At the PBEsol level, an isolated sheet of ZrSnSe4 (+1% uniaxial strain in its plane, at right angles to a shortest lattice vector) shows a resulting in-plane strain in the transverse direction of -0.204 %.
According to PBE+D3(BJ), LiBiCl4 (No. 12) has a crystal density of 3.868 g cm⁻³, an average nearest-neighbor distance of 2.629 Å, a lattice constant a of 11.96 Å, a unit cell dimension b of 3.926 Å, a cell length c of 6.639 Å and a lattice angle β of the conventional cell of 99.68 degrees.
According to PBE, Sn5STe4 (No. 139) has a lattice constant a of 4.466 Å, a cell length c of 31.50 Å, a crystal density of 6.006 g cm⁻³, an average nearest-neighbor distance of 3.066 Å, a minimum first-shell coordination distance d_min of Te of 3.136 Å and a maximum first-shell Te–neighbour separation r_max of 3.350 Å.
At the PBEsol level, MgLiF3 (Pm-3m) shows a formation energy of -3.13 eV per atom.
At the PBEsol level, alpha-cristobalite GeO2 (P41212) shows a me* of 0.43 m₀.
At the r2SCAN level, TaHfC2 (P-6m2) shows a mean density of states in a window of roughly ±0.4 eV centred on EF of 0.339 states/eV per atom.
At the PBEsol level, YAlN2 (No. 164) shows a crystal density of 5.285 g cm⁻³, an average nearest-neighbor distance of 2.228 Å, a lattice constant a of 3.175 Å, a cell length c of 15.54 Å and a mean bond length between the Al site and its 6 nearest neighbours of 2.155 Å.
At the PBE+D3(BJ) level, CuBi2LaSe5 (P3m1) (on the lattice of CuBi2InSe5) shows an average nearest-neighbor distance of 2.774 Å and a mean bond length between the La site and its 6 nearest neighbours of 2.937 Å.
According to PBE, HfTi2TaO8 (No. 65) (remark: doubtful: it includes the strain energy of another functional's geometry) has a formation energy of -3.03 eV per atom.
At the r2SCAN level, CaZn2 (No. 191) (+2% biaxial strain in the (0001) plane) shows a relative change in the (0001) interplanar spacing of -3.667 %.
At the PBE+U level, Na3AgMnO3 (Cc) shows a lattice constant a of 5.695 Å, a unit cell dimension b of 17.26 Å, a cell length c of 5.718 Å and a lattice angle β of the conventional cell of 105.5 degrees.
According to PBEsol0, wurtzite ZnO (P63mc) (+3% uniaxial strain along [0001]) has a calculated lowest direct band-gap energy E_dir of 3.018 eV. As measured, unstrained ZnO (wurtzite, P63mc) has a band gap of 3.2 eV.
According to PBE, Ge2BiSb3Te8 (No. 160) (+0.5% biaxial strain in the (0001) plane) has a cell volume per atom of 31.2 Å³/atom.
At the GLLB-SC level, SnBr2 (stannous bromide) (No. 62) (remark: doubtful) shows a direction-averaged hole mass mh (harmonic mean) of 1.843 m₀.
According to r2SCAN, Cu6Sn5 (C2/c) (-1.5% biaxial strain in the (001) plane) has a maximum first-shell Cu–neighbour separation r_max of 2.862 Å and a relative change in the (001) interplanar spacing of 1.364 %.
At the revPBE level, zinc-blende cadmium sulphide (No. 216) (+0.75% uniaxial strain along [111]) shows a calculated energy band gap of 1.17 eV. As measured, unstrained CdS (zincblende, F-43m) has a band gap of 2.4 eV (300 K, direct).